r2SCAN gives WAs2 in C2/m a computed energy gap of 0.00 eV.

HSE06 gives CaTiO3 in P4/mbm a computed energy gap of 3.46 eV. Experimentally, CaTiO3 (perovskite, Pnma) has a band gap of 3.49 eV (commercial sample).